Calculated properties

We ran RPBE//rev-vdW-DF2 on the reaction RhCl(CO)2* → Rh(CO)2* + Cl* on Al/Rh-terminated RhAl(110) precovered with 5.9 Cl per nm² (slab area 1.01 × 10⁻¹⁴ cm² per cell) (remark: the saddle has no imaginary mode on a rigid slab) and found that its energy of the transition state relative to the gas-phase reactant is -0.21 eV.
We ran PBEsol ΔSCF on r2SCAN+rVV10 geometries on an Al atom (bonded to 3 H and N, and to O of the surface) of intact adsorbed AlH3(NEtMe2) on hydroxyl-terminated α-Al2O3(0001) at a bridging OH coverage of 15.3 nm⁻² (θ = 0.73 nm⁻²) (remark: not checked against measurements) and found that its core-level Al 2p3/2 binding-energy shift (relative to Al bonded to 3 H and N in gaseous AlH3(NEtMe2)) is -1.09 eV.